S at the Σ11 (332)[1-10] symmetric tilt grain boundary in fcc Cu, one solute atom per 1.20 nm²; DFT-r2SCAN (remark: not checked against measurements); surface segregation energy from a substitutional site in bulk Cu, solute at its most stable site on either fracture surface (negative if bound): -2.53 eV
Ag at the Cu(111)/TiN(111) coincidence interface with Ti-terminated TiN, one solute atom per 0.66 nm², matched at 4:3 surface cells, rotated by 30°, TiN strained by -2.4% and -2.4%; DFT-r2SCAN (remark: not checked against measurements; an idealized interface, with no sites tried inside the TiN; the conductor would break within itself first); solute free-surface segregation energy, TiN fracture surface vs bulk Cu substitutional site (negative if favourable): -0.67 eV
S at the coincidence interface of Cu(111) with C-terminated 3C-SiC(-1-1-1), one solute atom per 0.72 nm², matched at 13:9 surface cells, rotated by 13.9°, SiC strained by -1.4% and -1.4%; DFT-r2SCAN (remark: not checked against measurements; an idealized interface, with no sites tried inside the SiC); free-surface segregation energy in copper, solute on the Cu fracture surface, referenced to a bulk substitutional site (negative if bound): -2.21 eV